DFT results

* Ru(0001), with a quarter layer of O in hcp hollows (2×2), O atom (bonded to C and Si, and to Ru of the surface; one of 2 alike) of intact adsorbed Si(nPr)(OMe)3, coverage 0.57 per nm²: r²SCAN+rVV10 bond length d(O-C) 1.45 Å, bond length d(O-Si) 1.66 Å, O–Ru(surf) bond length 2.33 Å, height h above the top non-H atom of the adsorbate-free slab 1.2 Å
* a-In–Ga–Zn–O with cation ratio In:Ga:Zn = 2:1:3, O atom (neighbours In at 2.08 Å (which has 5 O), In at 2.09 Å (4 O), In at 2.18 Å (6 O); 2.61 Å from the defect) at an O vacancy (charge 0; the missing O was bonded to 3 In and 1 Zn; nearest metals In at 1.7 Å, Zn at 1.9 Å, In at 2.5 Å, In at 2.6 Å and In at 3.2 Å): r²SCAN with half a core hole (remark: such values missed their lab check; a learned potential made the glass; includes a lasting rearrangement of the glass) O K-edge NEXAFS onset shift referenced to the same atom without the defect -1.31 eV, shift in the center of gravity of the O K-edge absorption relative to the same atom without the defect -0.31 eV
* SnS2-supported HfSSe layer (Se-Hf-S upward) in AbC BaC registry, stacking written from the bottom layer up, anion sites capitalized, lattice mismatch fully accommodated by strain: rev-vdW-DF2 (remark: not checked against measurements; sensitive to the choice of valence shells) energy referenced to the AbC AcB stacking order -8.10 meV per unit cell, distance from the top atomic plane of the lower layer to the bottom atomic plane of the upper layer 3.006 Å
* amorphous Ga-Zn oxide (Ga:Zn = 1:2), Ga atom (bonded to 4 O at 1.80 to 1.88 Å) (the higher in coupling of 2 such), defect-free, quenched sample 3: r²SCAN (remark: such values missed their lab check; a learned potential made the glass) C_Q (e²qQ/h) of ⁷¹Ga -9.5 MHz, EFG asymmetry parameter η 0.72
* otherwise H-saturated Si(111) surface, band of the bend of GeH bonded to three Si (2 modes per cell) at the reacting site before the step Cl* + H* → HCl(g) (at two neighbouring top atoms (Ge-Cl and Ge-H)), A_cell = 1.2 nm²: rev-vdW-DF2 intensity-weighted mean harmonic frequency 549 cm-1
* the gas-phase ligand exchange MoBr4 + Al(CH3)3 → Mo(CH3)Br3 + Al(CH3)2Br: transition-state theory with Eckart tunneling on ωB97M-V//ωB97X-D3(BJ) (ωB97X-V for some structures) (remark: not checked against measurements; in ωB97M-V at 300 °C it's limited by collisions, so only an upper bound; one step's saddle wasn't found in DFT; overstated, as the saddle lies below the reactants) log10 of the high-pressure-limit rate constant (cm³ molecule⁻¹ s⁻¹) at 100 °C -9.6, log10 of the high-pressure-limit rate constant (cm³ molecule⁻¹ s⁻¹) at 200 °C -9.5, log10 of the high-pressure-limit rate constant (cm³ molecule⁻¹ s⁻¹) at 300 °C -9.6, log10 of the high-pressure-limit rate constant (cm³ molecule⁻¹ s⁻¹) at 400 °C -9.9
* gas-phase dissociative ionization e⁻ + Sb(SiMe3)Cl2 → SbCl2⁺ + SiMe3 + 2 e⁻: ωB97M-V//ωB97X-D3(BJ) (remark: not checked against measurements) reaction threshold energy from thermochemistry at 0 K 10.94 eV
* α-cristobalite SiO2(101) with 4.9 single silanols per nm², band of the bend of OH bonded to Si (mixed with the Si-O stretch of OH bonded to Si; one mode per cell) at the reacting site after the step O-H* + Ir(MeCp)(chd) → O-Ir(chd)* + MeCpH (chd = 1,3-cyclohexadiene), 1.6 nm² cell: r²SCAN+rVV10 (remark: not checked against measurements; the product may have lower forms) IR band intensity per simulation cell (electric field along the surface normal) 46 km/mol